According to HSE06, Ag2BeGeS4 [I-42m] has a computed E_g^dir of 1.85 eV, a computed band gap including spin-orbit coupling of 1.85 eV, a theoretical density of 4.45 g/cm³ and an energy above the convex hull of competing phases of 52 meV/atom.
According to r2SCAN+rVV10, Y10Ge3Bi3 [P-62m] has an atomic volume of 26.8 Å^3/atom.
According to r2SCAN+rVV10, Ca2PbSi3O9 [P-1] has a shear modulus of 42 GPa and a tensile modulus of 108 GPa.
According to r2SCAN, the (130) surface of Cs2NiAs2 [Cmcm] (no spin) (remark: may be polar) has a specific surface energy of 0.30 J m-2.
At the r2SCAN level, the (111) surface of TiMn15Ni16 [Fm-3m] shows a specific surface energy of 2.18 J m-2.
According to r2SCAN+rVV10, hatchite (TlAgPbAs2S5) has a bulk modulus B of 31 GPa.
According to r2SCAN, N at an interstitial site (N_{i}) in Hf4Co2Cd5 [P2/m] has a binding energy for single-N insertion of 1.87 eV, a ΔV on adding one N atom of 8.0 Å3 and a net cell magnetic moment change ΔM for one added N atom of 0.00 μ_B.
According to r2SCAN, Ba2Ga6O11 [Pnnm] has a m_e* of 0.35 m0.
At the r2SCAN level, SrMg4Ga2 [Cmmm] shows a theoretical density of 3.24 g/cm³, an energy above the convex hull of competing phases of 7 meV/atom, a cohesive energy of 2.32 eV per atom and a N(E_F) of 0.40 per eV per atom.
At the r2SCAN+rVV10 level, Na2Pb2S3 [R-3m] shows a net magnetic moment μ of 0.00 μB per atom.
At the r2SCAN level, Tl3Mg2F7 [I4/mmm] shows an atomic volume of 15.2 Å^3/atom.
According to r2SCAN, GaIr2O6 [P321] has a bulk modulus B of 255 GPa.